DFT results

- decomposition of adsorbed SiCl2OC(CH3)(CHC(CH3)(O)) to adsorbed SiClOC(CH3)(CHC(CH3)(O)) and an adsorbed chlorine atom on the silicon-terminated (011) surface of IrSi (indexed with b < a < c): rev-vdW-DF2 r(Si···Cl) of the scissile bond in the transition structure 2.68 Å, ν_imag of the transition state (magnitude, slab frozen) 28 cm-1, Bader charge on the adsorbate in the transition state (net) -1.27 e, zero-point energy correction to the forward activation energy -0.02 eV
- loss of chlorine from SiClOCH(CH2N(CH3)2)(CH3)* to form SiOCH(CH2N(CH3)2)(CH3)* and Cl* on the Si-terminated (111) facet of NiSi2: rev-vdW-DF2 r(Si···Cl) of the scissile bond in the transition structure 2.43 Å, ν_imag of the transition state (magnitude, slab frozen) 95 cm-1, Bader charge on the adsorbate in the transition state (net) -0.35 e, zero-point energy correction to the forward activation energy -0.01 eV
- SiCl2F(a) → SiClF(a) + Cl(a) on the Si-terminated (112) face of the tetragonal polymorph of MoSi2: rev-vdW-DF2 (remark: the saddle has no imaginary mode on a rigid slab) r(Si···Cl) of the scissile bond in the transition structure 2.68 Å, Bader charge on the adsorbate in the transition state (net) -0.69 e, zero-point energy correction to the forward activation energy -0.02 eV
- the reaction SiHCl* → SiH* + Cl* on Si-terminated ZrSi2(021) (axes c < a < b): rev-vdW-DF2 r(Si···Cl) of the scissile bond in the transition structure 2.61 Å, ν_imag of the transition state (magnitude, slab frozen) 146 cm-1, Bader charge on the adsorbate in the transition state (net) -0.63 e, zero-point energy correction to the forward activation energy -0.03 eV
- Cl loss from SiCl2F2* to give SiClF2* and Cl* on Si-terminated C49-TiSi2(021) (a axis shortest, b axis longest): rev-vdW-DF2 (remark: the saddle is mainly another motion than the bond's breaking) r(Si···Cl) of the scissile bond in the transition structure 2.09 Å, ν_imag of the transition state (magnitude, slab frozen) 53 cm-1, Bader charge on the adsorbate in the transition state (net) -0.36 e, zero-point energy correction to the forward activation energy -0.03 eV
- the reaction SiCl2F2* → SiClF2* + Cl* on Ni/Si-terminated NiSi(111): rev-vdW-DF2 r(Si···Cl) of the scissile bond in the transition structure 2.13 Å, ν_imag of the transition state (magnitude, slab frozen) 101 cm-1, Bader charge on the adsorbate in the transition state (net) -0.23 e, zero-point energy correction to the forward activation energy -0.03 eV
- dissociation of adsorbed SiClCH3 into adsorbed SiCH3 and Cl on Cu(111): rev-vdW-DF2 r(Si···Cl) of the scissile bond in the transition structure 2.73 Å, ν_imag of the transition state (magnitude, slab frozen) 111 cm-1, Bader charge on the adsorbate in the transition state (net) -0.05 e, zero-point energy correction to the forward activation energy -0.01 eV
- dissociation of adsorbed SiHCl3 into adsorbed SiHCl2 and Cl on Mo(111): rev-vdW-DF2 (remark: it probably has a faster way to split; the saddle is mainly another motion than the bond's breaking) r(Si···Cl) of the scissile bond in the transition structure 2.10 Å, ν_imag of the transition state (magnitude, slab frozen) 192 cm-1, Bader charge on the adsorbate in the transition state (net) -0.25 e, zero-point energy correction to the forward activation energy 0.02 eV